DFT results

| crystal | system | theory | remark | result |
|---|---|---|---|---|
| adlayer of dmbd on Al/Ru-terminated RuAl(110) | 1.77 nm² cell, dmbd: 2,3-dimethylbutadiene | optB88-vdW//rev-vdW-DF2 | not checked against measurements; at best metastable in rev-vdW-DF2; a forced packing, past saturation | coverage-averaged adsorption energy at 4.5/nm², per adsorbate, negative when stable -0.20 eV |
| adlayer of cod on Al/Cu-terminated η2-CuAl(001) (axes b < c < a) | 1.23 nm² cell, cod: 1,5-cyclooctadiene | r2SCAN+rVV10//rev-vdW-DF2 | not checked against measurements | coverage-averaged adsorption energy at 0.8/nm², per adsorbate, negative when stable -1.36 eV; coverage-averaged adsorption energy at 1.6/nm², per adsorbate, negative when stable -1.35 eV; coverage-averaged adsorption energy at 2.4/nm², per adsorbate, negative when stable -1.27 eV |